Computed values

When tetragonal Ni2Cu2Al in No. 139 (-1% biaxial strain in the (001) plane) is calculated with DFT (r2SCAN), the lattice strain perpendicular to the (001) planes is 1.756 %.
When orthorhombic LaSbS2F2 in No. 31 (+2.25% biaxial strain in the (001) plane) is calculated with DFT (r2SCAN), the lattice strain perpendicular to the (001) planes is -2.872 %.
When Sc3ZrCu2 in P4/mmm (-1.2% biaxial strain in the (001) plane) is calculated with DFT (r2SCAN), the lattice strain perpendicular to the (001) planes is 1.089 %.
We ran DFT (r2SCAN) on tetragonal TaN in No. 109 (+1.6% biaxial strain in the (001) plane) and found that its lattice strain perpendicular to the (001) planes is -0.701 %.
We ran DFT (r2SCAN) on tetragonal CaZr2Ir2 in No. 139 (-1.5% biaxial strain in the (001) plane) and found that its lattice strain perpendicular to the (001) planes is 1.563 %.
When tetragonal ScInBiO2 in No. 107 (-1.2% biaxial strain in the (001) plane) is calculated with DFT (r2SCAN), the lattice strain perpendicular to the (001) planes is 0.694 %.
When tetragonal Cu3AgCl4 in No. 121 (+0.8% biaxial strain in the (001) plane) is calculated with hybrid DFT (HSE06), the lattice strain perpendicular to the (001) planes is -1.338 %.
We ran hybrid DFT (HSE06) on Ge-III (+3% biaxial strain in the (001) plane) and found that its lattice strain perpendicular to the (001) planes is -1.698 %.